WCu (P4/nmm, tetragonal) / AM05 / electronic DOS in a window of about ±0.2 eV centered on the Fermi energy: 0.532 states/eV per atom / ⟨vF⟩: 3.962 10⁵ m/s
BeSiCO (Amm2, orthorhombic) / AM05 (remark: doubtful: it includes the strain energy of another functional's geometry) / ΔHf: -0.93 eV per atom
ZnTi (Pm-3m), on the lattice of ZnLi / GGA-PBEsol / compression modulus: 170 GPa
YLaAl₂O₆ (P2₁/c, monoclinic) / r²SCAN / conduction-band effective mass: 0.51 m0
Hf2Ag (I4/mmm), at 1.5 GPa / RPBE / electronic DOS in a window of about ±0.2 eV centered on the Fermi energy: 0.415 states/eV per atom / ⟨vF⟩: 4.507 10⁵ m/s
WMoAs₂I₂ (P-6m2, hexagonal), at the lattice parameters of WMoP₂I₂ / LDA / calculated bandgap: 0.00 eV
Mo₄SSeTe₆ (Pm, monoclinic) / HSEsol / calculated smallest direct gap: 1.213 eV
ordered AlAs₀.₂₅Sb₀.₇₅ (Cm, monoclinic), (010) plane strained biaxially by +1.5% / GGA-PBE / conduction-band effective mass: 0.08 m0
MgSnN₂ (P3m1, trigonal), pressurized to 12 GPa / PET-OMAD-S (machine-learned potential) / volume per atom: 12.9 Å³ per atom
SnGe9 (R3m) / r²SCAN (remark: doubtful: the k-mesh, or the interpolation on it, may be too coarse) / electronic DOS in a window of about ±0.2 eV centered on the Fermi energy: 0.021 states/eV per atom
Ge₆Si₅C (P3m1, trigonal), pressurized to 5 GPa / GGA-PBE / electronic DOS in a window of about ±0.4 eV centered on the Fermi energy: 0.102 states/eV per atom
Ga₅NP₃As (Imm2, orthorhombic) / GGA-PBEsol / lowest optical phonon frequency at Γ (imaginary shown as negative): 65.23 cm⁻¹